formula; space group; system; theory; remark; result
NbGe2; I4/mmm; (001) biaxial strain, ε = +0.75%; MACE-MPA-0 (machine-learned potential); -; "elastic strain energy 1.638 meV/atom; avg. in-plane stress (+ = tension) 2.098 GPa"
V3Pd7; C2/m; magnetic moments reversed on every other (010) plane; r²SCAN; -; "D(E) averaged from about 0.4 eV below to about 0.4 eV above E_F 0.910 states/eV per atom; maximum local spin moment 1.733 μB; total energy referenced to the ferromagnetically initialised calculation -3.12 meV per V atom"
CaMgNiGa2; P4/mmm; -; r²SCAN; -; volume 19.8 Å^3/atom
C2N4O4Te3; C2/c; [100] axis strained uniaxially by +3%; vdW-DF3-opt2; -; calculated smallest direct gap 0.734 eV
MoRu5Si4; P4/mmm; -; GGA-PBEsol; -; volume 12.7 Å^3/atom
Cu2ZnSnSe2Te2; C2; [001] axis strained uniaxially by +1.5%; HSE; -; calculated smallest direct gap 0.559 eV
alpha-MoB; -; under uniaxial strain of -4.5% in the [001] direction, other dimensions fixed; r²SCAN; -; "average distance from each atom to its closest neighbor 2.067 Å; shortest Mo–X distance (X in the first shell) 2.284 Å; d_max from Mo to its first coordination shell 2.381 Å"
Cd2Pb3S3Se2; R-3m; -; MS2; doubtful: it includes the strain energy of another functional's geometry; formation energy -0.52 eV per atom
Sn4Cd2S3Se3; C2/m; 6 GPa; GGA-PBEsol; -; volume 21.9 Å^3/atom
monoclinic Ba2BiTaO6; -; [001] axis strained uniaxially by +1.5%; r²SCAN; -; "median of the energy distribution of optical transitions 7.009 eV; elastic strain energy 1.780 meV/atom; uniaxial normal stress (compression negative) 2.550 GPa"
Ge; P43212; -0.5% biaxial strain in the (001) plane; Tersoff (force field); -; "elastic strain energy 0.364 meV/atom; avg. in-plane stress (+ = tension) -0.538 GPa"
SrZrSO6; P312; -; GGA-PBEsol; -; formation energy -2.27 eV per atom
AuAgIn2; P3m1; -; TPSS; doubtful; avg. Fermi velocity v_F 7.982 10⁵ m/s
TaNi2; Fd-3m; -; WC; -; D(E) averaged from about 0.2 eV below to about 0.2 eV above E_F 1.419 states/eV per atom
Hf4BO3; Pm-3m; -; HSE; -; D(E) averaged from about 0.2 eV below to about 0.2 eV above E_F 0.334 states/eV per atom
Rb2SeI6; Fm-3m; -; r²SCAN; -; volume 42.3 Å^3/atom